{"compound": "monoclinic Zn2Cu5O7", "space_group": "#12", "method": "DFT-PBEsol", "Cu-site bond length averaged over the 6 nearest neighbours [Å]": 2.101}
{"compound": "rhombohedral CuNaClI", "space_group": "#160", "system": "P = 2 GPa", "method": "DFT-PBE", "remark": "doubtful", "Cu-site bond length averaged over the 6 nearest neighbours [Å]": 2.810}
{"compound": "monoclinic CuMg3O4", "space_group": "#12", "method": "DFT-PBEsol", "Cu-site bond length averaged over the 6 nearest neighbours [Å]": 2.135}
{"compound": "monoclinic ZnCuO2", "space_group": "#12", "method": "DFT-r2SCAN", "Cu-site bond length averaged over the 6 nearest neighbours [Å]": 2.118}
{"compound": "β-copper pyrophosphate", "space_group": "#12", "method": "DFT-PBE", "Cu-site bond length averaged over the 6 nearest neighbours [Å]": 2.241}
{"compound": "Cd3CuSn2O8", "space_group": "Pm", "method": "DFT-PBEsol", "Cu-site bond length averaged over the 6 nearest neighbours [Å]": 2.239}
{"compound": "monoclinic AlCuSb4O12", "space_group": "#10", "method": "DFT-PBE", "Cu-site bond length averaged over the 6 nearest neighbours [Å]": 2.211}
{"compound": "monoclinic V2CuMnO7", "space_group": "#5", "method": "DFT-PBE", "Cu-site bond length averaged over the 6 nearest neighbours [Å]": 2.374}
{"compound": "CuGaTe2", "space_group": "C2/m", "method": "DFT-r2SCAN", "Cu-site bond length averaged over the 6 nearest neighbours [Å]": 2.774}